Relaxed structures from a DFT study of these cases:
- HfCl4 adsorbed on a full inhibitor layer of butanethiol (bound by BuSH → C4H9S* + H*; 3.6 per nm²) on bare CoSi2(111), ending in a Si-Co-Si trilayer
- the reaction HfCl4 → HfCl3* + Cl* at a full inhibitor layer of butanethiol (bound by BuSH → C4H9S* + H*; 3.6 per nm²) on bare CoSi2(111), ending in a Si-Co-Si trilayer
- the reaction [C4H9S]* + HfCl4 → Cl* + [C4H9S]HfCl3 at a full inhibitor layer of butanethiol (bound by BuSH → C4H9S* + H*; 3.6 per nm²) on bare CoSi2(111), ending in a Si-Co-Si trilayer
- HfCl4 adsorbed on a full inhibitor layer of butanethiol (bound by BuSH → C4H9S* + H*; 3.6 per nm²), less one molecule per cell, on bare CoSi2(111), ending in a Si-Co-Si trilayer
- the reaction HfCl4 → HfCl3* + Cl* at a full inhibitor layer of butanethiol (bound by BuSH → C4H9S* + H*; 3.6 per nm²), less one molecule per cell, on bare CoSi2(111), ending in a Si-Co-Si trilayer
- the reaction [C4H9S]* + HfCl4 → Cl* + [C4H9S]HfCl3 at a full inhibitor layer of butanethiol (bound by BuSH → C4H9S* + H*; 3.6 per nm²), less one molecule per cell, on bare CoSi2(111), ending in a Si-Co-Si trilayer

They can include metastable forms and reference structures, such as a clean host or a free molecule. Learned potentials proposed many of the starting structures, and made any amorphous part.

A slab (C12Co27H30S3Si54), relaxed in r2SCAN+rVV10 with the first 27 atoms held:
126
Lattice="11.2586 0 0 -5.6293 9.7502 0 0 0 27.5" pbc="T T F"
Si 0 0 6
Si 3.753 0 6
Si 7.506 0 6
Si -1.876 3.25 6
Si 1.876 3.25 6
Si 5.629 3.25 6
Si -3.753 6.5 6
Si 0 6.5 6
Si 3.753 6.5 6
Co 0 2.167 6.766
Co 3.753 2.167 6.766
Co 7.506 2.167 6.766
Co -1.876 5.417 6.766
Co 1.876 5.417 6.766
Co 5.629 5.417 6.766
Co -3.753 8.667 6.766
Co 0 8.667 6.766
Co 3.753 8.667 6.766
Si 1.876 1.083 7.532
Si 5.629 1.083 7.532
Si 9.382 1.083 7.532
Si 0 4.333 7.532
Si 3.753 4.333 7.532
Si 7.506 4.333 7.532
Si -1.876 7.583 7.532
Si 1.876 7.583 7.532
Si 5.629 7.583 7.532
Si 0.004 2.159 9.03
Si 3.758 2.167 9.035
Si 7.49 2.152 9.027
Si -1.864 5.43 9.029
Si 1.873 5.432 9.027
Si 5.618 5.417 9.035
Si -3.762 8.672 9.038
Si 0.014 8.666 9.026
Si 3.739 8.683 9.024
Co 0.008 4.332 9.834
Co 7.513 4.322 9.812
Co -1.872 7.606 9.849
Co 1.893 1.077 9.874
Co 5.629 1.064 9.881
Co 9.366 1.083 9.861
Co 3.741 4.34 9.856
Co 1.893 7.594 9.879
Co 5.604 7.591 9.859
Si -0.004 0.007 10.633
Si 1.876 3.249 10.638
Si -1.874 3.256 10.608
Si 5.629 3.251 10.606
Si -3.752 6.499 10.564
Si 0.001 6.507 10.619
Si 3.761 0 10.685
Si 3.745 6.488 10.669
Si 1.873 9.748 10.683
Si 1.907 1.057 12.135
Si 9.334 1.128 12.108
Si 3.744 4.339 12.131
Si -0.012 4.352 12.075
Si 7.533 4.355 12.066
Si -1.898 7.599 12.12
Si 5.573 7.585 12.124
Si 5.632 1.076 12.158
Si 1.908 7.596 12.151
Co 7.475 6.513 12.847
Co 5.638 3.249 12.904
Co -0.002 6.49 12.945
Co -0.017 0.044 12.983
Co 1.86 3.232 13.023
Co -1.869 3.284 12.985
Co 3.774 0.011 13.14
Co 3.749 6.448 13.092
Co 1.883 9.748 13.111
Si -0.029 2.187 13.464
Si 3.803 2.231 13.526
Si 1.826 5.396 13.489
Si 5.712 5.361 13.517
Si -1.916 5.478 13.525
Si 0.016 8.595 13.489
Si 3.781 8.677 13.536
Si 7.487 2.291 13.582
Si -3.841 8.601 13.554
H -0.063 0.741 14.408
H -1.252 2.941 14.401
H 1.174 2.945 14.416
S 7.743 0.86 15.233
S 4.023 7.301 15.226
S -2.544 9.101 15.245
H 5.394 1.228 15.525
H 1.831 1.383 15.574
H 1.657 7.584 15.613
H 2.093 5.191 16.105
C 2.247 0.636 16.245
C 6.19 0.921 16.206
C 2.497 7.294 16.247
H -5.216 9.314 16.522
H 0.358 9.647 16.537
H -0.887 1.808 16.647
H 3.044 1.111 16.826
H 0.54 2.828 16.819
C 2.259 5.94 16.891
H 6.589 2.877 16.981
H 2.662 8.072 16.998
C 1.187 0.022 17.146
H 4.313 5.412 17.25
C 6.332 1.884 17.372
C -0.158 2.191 17.367
H 1.314 6.001 17.447
H 2.97 3.348 17.603
H -3.996 8.962 17.733
H 5.346 1.986 17.843
C 3.374 5.46 17.811
H 8.323 1.309 17.941
C 0.553 1.05 18.086
H -0.692 2.83 18.074
C 7.35 1.451 18.42
C 3.064 4.091 18.4
H 3.528 6.192 18.612
H -0.161 0.524 18.729
H 7.055 0.473 18.819
H 1.323 1.457 18.752
H 2.121 4.1 18.952
H 3.851 3.757 19.08
H 7.797 3.432 19.172
C 7.481 2.458 19.554
H 6.527 2.599 20.067
H 8.214 2.135 20.295

A slab (C12Cl4Co27H30HfS3Si54), relaxed in r2SCAN+rVV10 with the first 27 atoms held:
131
Lattice="11.2586 0 0 -5.6293 9.7502 0 0 0 27.5" pbc="T T F"
Si 0 0 6
Si 3.753 0 6
Si 7.506 0 6
Si -1.876 3.25 6
Si 1.876 3.25 6
Si 5.629 3.25 6
Si -3.753 6.5 6
Si 0 6.5 6
Si 3.753 6.5 6
Co 0 2.167 6.766
Co 3.753 2.167 6.766
Co 7.506 2.167 6.766
Co -1.876 5.417 6.766
Co 1.876 5.417 6.766
Co 5.629 5.417 6.766
Co -3.753 8.667 6.766
Co 0 8.667 6.766
Co 3.753 8.667 6.766
Si 1.876 1.083 7.532
Si 5.629 1.083 7.532
Si 9.382 1.083 7.532
Si 0 4.333 7.532
Si 3.753 4.333 7.532
Si 7.506 4.333 7.532
Si -1.876 7.583 7.532
Si 1.876 7.583 7.532
Si 5.629 7.583 7.532
Si 0.004 2.147 9.029
Si 3.755 2.158 9.036
Si 7.491 2.156 9.031
Si -1.882 5.426 9.039
Si 1.883 5.426 9.029
Si 5.61 5.421 9.033
Si -3.775 8.678 9.035
Si 0.01 8.679 9.028
Si 3.757 8.686 9.016
Co 0.004 4.324 9.83
Co 7.5 4.333 9.832
Co 1.888 1.073 9.879
Co 5.63 1.061 9.881
Co 9.371 1.082 9.854
Co 3.737 4.33 9.853
Co -1.882 7.614 9.859
Co 1.904 7.606 9.854
Co 5.609 7.593 9.866
Si 0.008 6.507 10.488
Si 11.252 0.006 10.646
Si 1.874 3.24 10.638
Si 5.627 3.246 10.587
Si 9.375 3.254 10.602
Si -3.752 6.505 10.562
Si 3.75 6.487 10.637
Si 3.757 0.012 10.692
Si 7.51 0.008 10.671
Si 1.89 1.056 12.139
Si 9.341 1.12 12.099
Si -0.033 4.336 12.079
Si 3.738 4.326 12.12
Si 7.521 4.356 12.103
Si -1.914 7.613 12.147
Si 1.927 7.627 12.113
Si 5.571 7.579 12.131
Si 5.64 1.089 12.152
Co 0.023 6.528 12.735
Co -3.768 6.526 12.84
Co 5.63 3.242 12.875
Co 11.233 0.031 13.003
Co 1.844 3.223 13.037
Co -1.882 3.273 12.956
Co 3.697 6.451 13.028
Co 3.772 0.032 13.15
Co 1.911 9.744 13.115
Si 1.804 5.388 13.393
Si 0.024 8.631 13.4
Si -0.053 2.181 13.494
Si 3.796 2.238 13.514
Si 5.69 5.386 13.474
Si -1.873 5.464 13.537
Si 3.798 8.656 13.536
Si 7.472 2.278 13.576
Si -3.835 8.616 13.571
H -0.113 0.736 14.417
H -1.304 2.932 14.393
H 1.145 2.92 14.435
S 7.756 0.888 15.241
S 3.817 7.131 15.213
S -2.596 9.188 15.285
Cl -1.262 5.859 15.535
H 1.517 7.68 15.497
H 5.429 1.24 15.743
H 2.209 1.667 15.772
H 1.002 0.403 16.069
Hf 5.719 5.386 16.139
C 2.045 0.683 16.213
C 2.307 7.456 16.22
H 0.357 9.38 16.188
C 6.226 0.692 16.251
Cl 7.574 4.087 16.642
H 1.565 5.476 16.601
H 2.56 8.37 16.758
Cl 4.072 3.899 16.868
C 1.882 6.358 17.167
H -0.308 1.693 17.326
H -0.048 7.294 17.457
Cl 6.164 7.151 17.637
C 2.405 0.683 17.687
C 6.373 1.14 17.706
H 3.464 0.929 17.809
H 8.506 1.389 17.829
H 6.137 2.202 17.78
H 2.718 6.049 17.798
H 1.812 2.713 18.109
C 0.738 6.834 18.065
H -3.378 9.433 18.102
H -0.272 4.925 18.21
H 5.59 0.611 18.264
C 0.055 1.492 18.338
C 7.711 0.895 18.392
H 2.323 9.577 18.397
C 1.56 1.706 18.456
H -0.225 0.466 18.592
H 1.111 7.615 18.737
C 0.15 5.685 18.874
H -0.485 2.165 19.008
H 1.854 1.662 19.509
H 0.917 5.206 19.488
H -0.647 6.029 19.534
C 7.701 1.42 19.821
H 7.522 2.497 19.832
H 8.652 1.231 20.321
H 6.912 0.946 20.41

A slab (C8ClCo27H21S2Si54), relaxed in r2SCAN+rVV10 with the first 27 atoms held:
113
Lattice="11.2586 0 0 -5.6293 9.7502 0 0 0 27.5" pbc="T T F"
Si 0 0 6
Si 3.753 0 6
Si 7.506 0 6
Si -1.876 3.25 6
Si 1.876 3.25 6
Si 5.629 3.25 6
Si -3.753 6.5 6
Si 0 6.5 6
Si 3.753 6.5 6
Co 0 2.167 6.766
Co 3.753 2.167 6.766
Co 7.506 2.167 6.766
Co -1.876 5.417 6.766
Co 1.876 5.417 6.766
Co 5.629 5.417 6.766
Co -3.753 8.667 6.766
Co 0 8.667 6.766
Co 3.753 8.667 6.766
Si 1.876 1.083 7.532
Si 5.629 1.083 7.532
Si 9.382 1.083 7.532
Si 0 4.333 7.532
Si 3.753 4.333 7.532
Si 7.506 4.333 7.532
Si -1.876 7.583 7.532
Si 1.876 7.583 7.532
Si 5.629 7.583 7.532
Si 0.005 2.147 9.033
Si 7.499 2.135 9.041
Si 3.756 2.152 9.039
Si -1.851 5.417 9.047
Si 1.876 5.439 9.025
Si 5.602 5.416 9.039
Si -3.754 8.689 9.034
Si 0.009 8.669 9.025
Si 3.741 8.678 9.017
Co 0.024 4.324 9.827
Co 3.733 4.329 9.836
Co 7.506 4.319 9.823
Co 1.883 7.606 9.847
Co 5.62 7.603 9.845
Co 1.891 1.075 9.892
Co 5.635 1.057 9.883
Co 9.371 1.066 9.861
Co -1.875 7.602 9.868
Si 7.502 6.496 10.465
Si -1.863 3.248 10.59
Si 1.879 3.243 10.649
Si 5.617 3.243 10.581
Si 0.009 6.499 10.6
Si 3.74 6.496 10.617
Si -0.002 0.011 10.651
Si 3.766 0.007 10.697
Si 1.876 9.744 10.69
Si 9.342 1.071 12.118
Si 3.722 4.333 12.112
Si 0.026 4.354 12.086
Si 7.553 4.364 12.112
Si 1.892 7.599 12.119
Si 5.571 7.608 12.107
Si 1.905 1.065 12.157
Si 5.644 1.072 12.167
Si -1.855 7.604 12.165
Co 7.484 6.536 12.718
Co -1.848 3.259 12.898
Co 5.65 3.27 12.864
Co 0.007 6.481 12.891
Co 3.74 6.492 12.933
Co 11.227 0.028 13.034
Co 1.865 3.239 13.042
Co 3.802 0.02 13.133
Co 1.887 9.74 13.146
Si -0.028 2.191 13.476
Si 3.814 2.249 13.522
Si 7.501 2.286 13.533
Si 5.627 5.426 13.459
Si -3.827 8.618 13.512
Si 0.047 8.562 13.544
Si -1.902 5.445 13.583
Si 1.877 5.453 13.577
Si 3.774 8.579 13.561
H -1.278 2.935 14.349
H -0.073 0.763 14.436
H 1.153 2.977 14.431
S 7.741 0.952 15.235
S -2.536 9.069 15.216
H 5.354 1.03 15.508
H 1.787 1.318 15.54
Cl -2.211 5.455 15.679
C 2.259 0.606 16.212
C 6.189 1.104 16.207
H 6.093 3.24 16.265
H -5.159 9.249 16.604
H 3.064 1.127 16.74
H -0.88 1.704 16.786
H 0.536 2.758 16.834
H 6.176 0.228 16.861
C 6.144 2.411 16.981
C -4.36 9.73 17.179
C -0.11 2.121 17.442
H 8.237 2.665 17.374
H 5.198 2.426 17.539
H -3.861 8.94 17.748
C 7.303 2.637 17.942
H 7.092 4.785 18.034
C 0.668 1.01 18.137
H -0.607 2.769 18.165
H 7.381 1.788 18.631
H 1.468 1.444 18.748
C 7.15 3.936 18.718
H 0.007 0.481 18.83
H 6.241 3.931 19.324
H 7.997 4.102 19.387
